{"compound": "B19 WIr", "space_group": "Pmma", "system": "-1.5% biaxial strain in the (010) plane", "method": "GGA-PBEsol", "remark": "without LO-TO splitting", "ω_max(Γ) [cm⁻¹]": 204}
{"compound": "CuAlS2", "space_group": "P63/mmc", "system": "+2.4% uniaxial strain along [11-20]", "experimental value": "unstrained CuAlS2 (chalcopyrite, I-42d): refractive index = 2.4", "method": "LDA", "min. optical phonon freq. at Γ (imag. as negative) [cm⁻¹]": 23.03, "direction-averaged optical dielectric constant": 7.118, "orientationally averaged refractive index in the long-wavelength limit": 2.668}
{"compound": "BeZnSe2", "space_group": "R3m, no. 160", "method": "LC-ωPBE", "computed Eg [eV]": 8.01}
{"compound": "wurtzite boron phosphide", "system": "-3% biaxial strain in the (0001) plane, other dimensions held", "method": "PET-OMAD-S (machine-learned potential)", "strain energy per atom [meV atom⁻¹]": 29.98, "mean in-plane normal stress in the tension-positive convention [GPa]": -14.66}
{"compound": "ZrVCu2Ge4", "space_group": "P4mm, no. 99", "method": "LDA", "DOS near EF (about ±0.2 eV) [states/eV per atom]": 0.293}
{"compound": "ReIr3", "space_group": "P63/mmc", "method": "PET-OMat-S (machine-learned potential)", "enthalpy of formation [eV atom⁻¹]": -0.14}
{"compound": "Zr2CoNi", "space_group": "P2_1/m, no. 11", "method": "r²SCAN", "lattice constant a [Å]": 5.226, "cell parameter along the b axis [Å]": 4.034, "lattice constant c [Å]": 6.488, "mass density [g/cm^3]": 7.665, "average nearest-neighbor distance [Å]": 2.626, "interaxial angle β in the conventional cell [°]": 108.1}
{"compound": "MgGeN2 (magnesium germanium nitride)", "space_group": "R-3m, no. 166", "method": "PET-OMAD-S (machine-learned potential)", "min. optical phonon freq. at Γ (imag. as negative) [cm⁻¹]": 213.1, "average κL at 300 K [W/(m·K)]": 19.63, "κph(300 K) perpendicular to the c axis [W/(m·K)]": 21.81, "κph ∥ c at 300 K [W/(m·K)]": 15.27, "Tr(κL)/3 at 300 K with zero isotopic mass variance [W/(m·K)]": 20.81}